Relaxed structures from a DFT study of O on P's site next to Zn on Ga's site in GaP (F-43m)

They can include metastable forms, forms that only their symmetry keeps from distorting, and reference structures, such as a clean host or a free molecule. Many lattices were held, and may come from another functional. Learned potentials proposed many of the starting structures, and made any amorphous part.

A supercell with the defect (107 Ga, 1 O, 107 P and 1 Zn atoms, charge -1, net moment 1 μB), relaxed in HSE06:
216
Lattice="0 0 16.3558 0 16.3559 0 -16.3559 0 0" pbc="T T T"
Ga -10.91 0 0
Ga -0.001 0.002 -0.001
Ga -13.633 2.729 0.004
Ga -8.184 2.726 -0.002
Ga -5.45 5.447 0.002
Ga -0.015 5.449 0.032
Ga -10.909 5.454 0.002
Ga -8.172 8.173 0.006
Ga -2.73 8.162 0.024
Ga -10.911 10.894 0.008
Ga -5.449 10.899 0.003
Ga -0.007 10.865 0.044
Ga -13.635 13.625 0.006
Ga -8.181 13.623 0.001
Ga -2.723 13.628 0.001
Ga -13.689 8.163 0.064
P -14.997 1.361 1.359
P -9.547 1.363 1.364
P -4.093 1.356 1.359
P -12.27 4.097 1.361
P -6.819 4.084 1.36
P -1.379 4.074 1.364
P -9.542 6.816 1.366
P -4.079 6.785 1.372
P -12.278 9.534 1.374
P -6.803 9.533 1.369
P -1.365 9.487 1.429
P -14.996 12.26 1.372
P -9.541 12.259 1.368
P -4.088 12.268 1.363
P -12.269 14.991 1.366
P -6.819 14.988 1.363
P -1.363 14.994 1.364
P -15.077 6.819 1.46
Ga -13.631 0.009 2.726
Ga -2.722 0.008 2.73
Ga -16.341 2.745 2.729
Ga -10.913 2.731 2.727
Ga -5.454 2.72 2.724
Ga -13.653 5.431 2.741
Ga -8.175 5.451 2.727
Ga -10.911 8.17 2.738
Ga -5.428 8.162 2.721
Ga -13.642 10.892 2.739
Ga -8.17 10.896 2.728
Ga -2.726 10.905 2.725
Ga -10.907 13.624 2.729
Ga -5.45 13.629 2.728
Ga 0 13.632 2.732
Ga -8.187 16.351 2.726
Ga -2.667 5.477 2.784
Ga -0.11 8.12 2.939
P -12.288 1.387 4.095
P -6.824 1.355 4.086
P -1.365 1.375 4.087
P -9.544 4.093 4.09
P -4.087 4.075 4.073
P -15.07 4.161 4.089
P -12.281 6.819 4.094
P -6.805 6.812 4.087
P -14.991 9.54 4.122
P -9.538 9.539 4.09
P -4.022 9.487 4.086
P -6.791 12.245 4.093
P -12.27 12.264 4.094
P -1.357 12.265 4.094
P -14.993 14.999 4.091
P -9.545 14.987 4.093
P -4.087 14.994 4.089
O -1.152 7.202 4.298
Zn -0.119 5.663 5.331
Ga -2.511 8.119 5.341
Ga -10.911 0.017 5.446
Ga -0.004 0.015 5.448
Ga -8.172 2.734 5.449
Ga -13.69 2.786 5.419
Ga -5.42 5.449 5.436
Ga -8.171 8.172 5.448
Ga -5.407 10.864 5.445
Ga -8.164 13.621 5.449
Ga -5.452 0.002 5.451
Ga -2.723 2.745 5.467
Ga -10.914 5.458 5.451
Ga -13.625 8.184 5.495
Ga -16.335 10.921 5.473
Ga -10.894 10.91 5.455
Ga -13.624 13.642 5.454
Ga -2.719 13.633 5.452
P -1.362 4.161 6.737
P -3.991 6.819 6.73
P -15.002 1.386 6.806
P -9.541 1.373 6.813
P -4.092 1.362 6.811
P -12.287 4.101 6.807
P -6.801 4.099 6.807
P -15.014 6.837 6.794
P -9.539 6.817 6.814
P -6.798 9.531 6.807
P -1.329 9.54 6.817
P -12.246 9.558 6.825
P -14.978 12.287 6.829
P -9.529 12.27 6.817
P -4.079 12.26 6.811
P -12.264 15.007 6.817
P -6.813 14.991 6.814
P -1.36 14.999 6.816
Ga -0.033 2.787 8.118
Ga -13.66 5.487 8.147
Ga -5.388 8.163 8.119
Ga -13.639 0.022 8.168
Ga -8.179 0.004 8.172
Ga -2.726 0.009 8.177
Ga -10.917 2.741 8.165
Ga -5.447 2.729 8.174
Ga -2.71 5.431 8.154
Ga -8.168 5.455 8.171
Ga -16.313 8.184 8.182
Ga -10.899 8.18 8.183
Ga -13.62 10.91 8.187
Ga -8.163 10.898 8.174
Ga -2.713 10.892 8.166
Ga -16.354 13.642 8.184
Ga -10.9 13.636 8.176
Ga -5.446 13.625 8.173
P -12.27 1.373 9.538
P -6.816 1.365 9.536
P -1.357 1.386 9.519
P -15.001 4.101 9.521
P -9.543 4.096 9.534
P -4.09 4.097 9.538
P -12.272 6.818 9.535
P -6.783 6.823 9.511
P -1.357 6.819 9.525
P -9.529 9.541 9.543
P -4.077 9.533 9.53
P -12.259 12.275 9.548
P -6.808 12.264 9.541
P -1.358 12.263 9.537
P -14.991 15.007 9.543
P -9.538 14.998 9.541
P -4.085 14.991 9.538
P -14.982 9.558 9.561
Ga -10.908 0.007 10.899
Ga -5.451 -0.001 10.898
Ga -0.006 0.018 10.896
Ga -13.643 2.741 10.89
Ga -8.182 2.729 10.897
Ga -2.724 2.731 10.894
Ga -10.91 5.459 10.898
Ga -5.45 5.454 10.899
Ga -0.001 5.458 10.893
Ga -13.625 8.18 10.909
Ga -8.16 8.173 10.893
Ga -2.714 8.17 10.896
Ga -16.353 10.91 10.914
Ga -10.899 10.902 10.908
Ga -5.444 10.894 10.897
Ga -13.632 13.636 10.907
Ga -8.175 13.629 10.902
Ga -2.723 13.624 10.9
P -14.995 1.373 12.266
P -9.543 1.366 12.264
P -4.088 1.363 12.26
P -12.274 4.096 12.265
P -6.819 4.092 12.261
P -1.362 4.093 12.264
P -14.995 6.817 12.269
P -9.544 6.82 12.263
P -4.085 6.816 12.265
P -12.264 9.542 12.278
P -6.808 9.537 12.267
P -1.362 9.539 12.27
P -14.991 12.27 12.279
P -9.537 12.267 12.27
P -4.084 12.259 12.266
P -12.266 14.998 12.269
P -6.814 14.992 12.266
P -1.359 14.987 12.262
Ga -13.635 0.004 13.628
Ga -8.18 0 13.627
Ga -10.911 2.729 13.626
Ga -5.454 2.726 13.624
Ga -0.003 2.734 13.635
Ga -13.637 5.455 13.639
Ga -8.183 5.453 13.625
Ga -2.725 5.451 13.633
Ga -10.915 8.173 13.648
Ga -5.446 8.174 13.635
Ga -0.005 8.172 13.637
Ga -13.634 10.898 13.645
Ga -8.177 10.897 13.631
Ga -2.724 10.896 13.638
Ga -10.906 13.63 13.632
Ga -5.451 13.624 13.627
Ga -0.003 13.622 13.643
Ga -2.726 16.35 13.621
P -12.271 1.365 14.992
P -6.818 1.361 14.991
P -1.365 1.355 14.984
P -15 4.098 15.006
P -9.547 4.092 14.989
P -4.092 4.084 14.989
P -12.298 6.823 15.025
P -6.818 6.811 14.99
P -1.365 6.812 15.003
P -15.002 9.531 15.01
P -9.539 9.537 15
P -4.082 9.533 15.004
P -1.359 12.244 15.016
P -12.267 12.265 14.999
P -6.814 12.262 14.993
P -14.994 14.992 14.995
P -9.541 14.993 14.994
P -4.088 14.988 14.989
Ga -2.728 2.72 16.353
Ga -5.453 16.35 16.354
